Calculations on Ru at the Al position in rhombohedral LaAlO3 (substitution level 1/8) with r²SCAN+D3(BJ)-ATM yield a net spin magnetisation per cell of 1 μ_B.
With PBEsol, we obtain for a neutral Ca-site vacancy (site 2 of 2) in Ca4MgS5 (No. 71) (30 atoms/cell) (remark: doubtful) a net spin magnetisation per cell of 0.162 μ_B and a largest local magnetic moment (spin contribution) of 0.016 μ_B.
Calculations on H substituting for O (site 1 of 2) in NaBaBO3 (C2/m) (1 in 24) with r2SCAN yield a net spin magnetisation per cell of 1 μ_B and a largest local magnetic moment (spin contribution) of 0.080 μ_B.
Calculations on Mo substituting for Ti in cubic SrTiO3 (Pm-3m) (1 in 8) with TM (remark: doubtful: the moment doesn't fit the electron count, so bands are partly filled on this k-mesh) yield a net spin magnetisation per cell of 1.331 μ_B and a largest local magnetic moment (spin contribution) of 0.788 μ_B.
Calculations on Sb at the Si position in orthorhombic Bi2SiO5 (No. 36) (substitution level 1/4) with PBEsol+D3 yield a net spin magnetisation per cell of 1 μ_B and a largest local magnetic moment (spin contribution) of 0.297 μ_B.
With LDA+U, we obtain for Se at the Br position (next to 1 Mn) in Rb2MnBr4 (No. 139) (substitution level 1/16) a net spin magnetisation per cell of 1 μ_B and a largest local magnetic moment (spin contribution) of 4.532 μ_B.
Calculations on a neutral K-site vacancy (site 1 of 2) in K2TaNbO6 (No. 8) (30 atoms/cell) with r²SCAN+D3(BJ) (remark: doubtful) yield a net spin magnetisation per cell of 0.500 μ_B and a largest local magnetic moment (spin contribution) of 0.050 μ_B.
Calculations on Sb at the Si position in Mg2SiO4 (No. 36) (substitution level 1/6) with LDA (remark: doubtful: the moment doesn't fit the electron count, so bands are partly filled on this k-mesh) yield a net spin magnetisation per cell of 0.889 μ_B and a largest local magnetic moment (spin contribution) of 0.208 μ_B.
Calculations on a neutral N-site vacancy (site 3 of 3) in SrLa2P2N6 (No. 2) (33 atoms/cell) with PBEsol yield a net spin magnetisation per cell of 1 μ_B and a largest local magnetic moment (spin contribution) of 0.114 μ_B.
With r2SCAN, we obtain for a neutral Zn-site vacancy in Cd2ZnS2Te (No. 8) (36 atoms/cell) (remark: doubtful) a net spin magnetisation per cell of 0.217 μ_B and a largest local magnetic moment (spin contribution) of 0.033 μ_B.
With PBEsol, we obtain for P substituting for S in MgCdSSe (Pmc21) (1 in 8) a net spin magnetisation per cell of 1 μ_B and a largest local magnetic moment (spin contribution) of 0.375 μ_B.
Calculations on Cd substituting for Li in LiCu3TiTe4 (P-43m) (1 in 4) with PBEsol yield a net spin magnetisation per cell of 1 μ_B and a largest local magnetic moment (spin contribution) of 0.201 μ_B.
Calculations on a neutral La vacancy in CaLa2O4 (Fd-3m) (28-atom cell) with TASK yield a net spin magnetisation per cell of 3.001 μ_B and a largest local magnetic moment (spin contribution) of 0.530 μ_B.
Calculations on a neutral F-site vacancy in NiRhF6 (No. 149) (24 atoms/cell) with r²SCAN+rVV10 yield a net spin magnetisation per cell of 8 μ_B and a largest local magnetic moment (spin contribution) of 1.809 μ_B.
Calculations on Sb at the Te position (next to 2 Cd, 1 Mg and 1 Zn) in Mg2CdZnTe4 (No. 8) (substitution level 1/16) with PBEsol (remark: doubtful) yield a net spin magnetisation per cell of 0.108 μ_B and a largest local magnetic moment (spin contribution) of 0.023 μ_B.
Calculations on a neutral Fe vacancy in CsFeF4 (P4/nmm) (24-atom cell) with SCAN+rVV10 (remark: not the ground state) yield a net spin magnetisation per cell of 14 μ_B and a largest local magnetic moment (spin contribution) of 4.293 μ_B.
Calculations on a neutral P-site vacancy (next to 1 B) in Ga3Al2B3P8 (No. 16) (32 atoms/cell) with LDA (remark: doubtful) yield a net spin magnetisation per cell of 0.000 μ_B and a largest local magnetic moment (spin contribution) of 0.000 μ_B.
With HSE06, we obtain for P at the S position in LiAuS2 (No. 12) (x_P = 12.5%) (remark: doubtful) a net spin magnetisation per cell of 0.010 μ_B and a largest local magnetic moment (spin contribution) of 0.018 μ_B.
Calculations on Ga at the Zr position (4-fold site) in Zr3GeO8 (No. 121) (substitution level 1/12) with PBEsol yield a net spin magnetisation per cell of 0.908 μ_B and a largest local magnetic moment (spin contribution) of 0.079 μ_B.
Calculations on Ir at the vanadium position in MgVO3 (No. 63) (substitution level 1/6) with r²SCAN-L yield a net spin magnetisation per cell of 4 μ_B and a largest local magnetic moment (spin contribution) of 0.983 μ_B.
With LDA, we obtain for a neutral Al interstitial in MgAl2Se4 (I-4) (35-atom cell) a net spin magnetisation per cell of 0.926 μ_B and a largest local magnetic moment (spin contribution) of 0.444 μ_B.
With r²SCAN+rVV10, we obtain for Cd substituting for Si in β-Y2Si2O7 (C2/m) (1 in 6) a net spin magnetisation per cell of 2 μ_B and a largest local magnetic moment (spin contribution) of 0.789 μ_B.
Calculations on N at the O position (site 1 of 3) in CdO (No. 160) (substitution level 1/12) with r2SCAN yield a net spin magnetisation per cell of 1.031 μ_B and a largest local magnetic moment (spin contribution) of 0.619 μ_B.
Calculations on a neutral As-site vacancy (site 4 of 8) in In3Ga3Al2As8 (No. 160) (64 atoms/cell) with HSE06 (remark: doubtful) yield a net spin magnetisation per cell of 0.500 μ_B and a largest local magnetic moment (spin contribution) of 0.065 μ_B.
With PBEsol, we obtain for Co at the Fe position in double perovskite Ca2FeSbO6 (substitution level 1/4) (remark: not the ground state; doubtful: the moment doesn't fit the electron count, so bands are partly filled on this k-mesh) a net spin magnetisation per cell of 18.55 μ_B and a largest local magnetic moment (spin contribution) of 3.844 μ_B.
With r2SCAN, we obtain for a neutral Te-site vacancy in SnCr2Te4 (No. 141) (28 atoms/cell) (remark: doubtful: the moment doesn't fit the electron count, so bands are partly filled on this k-mesh) a net spin magnetisation per cell of 27.22 μ_B and a largest local magnetic moment (spin contribution) of 3.785 μ_B.
Calculations on Pb at the Sc position (5-fold site) in Sc2Zn2O5 (No. 160) (substitution level 1/8) with r2SCAN yield a net spin magnetisation per cell of 0.998 μ_B and a largest local magnetic moment (spin contribution) of 0.216 μ_B.
With r2SCAN, we obtain for a neutral Mn-on-Ir antisite in MnIrPt2 (No. 123) (32 atoms/cell) (remark: doubtful: the run may have ended in a false, metastable or unconverged electronic or spin state) a net spin magnetisation per cell of 4.431 μ_B.
Calculations on Mn at the Sb position (site 4 of 4) in Sb4Te3 (No. 12) (substitution level 1/24) with LDA (remark: doubtful: the moment doesn't fit the electron count, so bands are partly filled on this k-mesh) yield a net spin magnetisation per cell of 4.229 μ_B and a largest local magnetic moment (spin contribution) of 4.256 μ_B.
With PBEsol, we obtain for Cd at the Li position in α-LiMgN (No. 216) (substitution level 1/16) (remark: doubtful) a net spin magnetisation per cell of 0.167 μ_B and a largest local magnetic moment (spin contribution) of 0.010 μ_B.
Calculations on Bi substituting for Mo in HfMoO4 (I41/amd) (1 in 4) with r²SCAN+rVV10 yield a net spin magnetisation per cell of 5 μ_B and a largest local magnetic moment (spin contribution) of 1.257 μ_B.
Calculations on Ag substituting for Mo in α-MoO3 (Pnma) (12.5% Ag) with r²SCAN+rVV10 yield a net spin magnetisation per cell of 3 μ_B and a largest local magnetic moment (spin contribution) of 0.937 μ_B.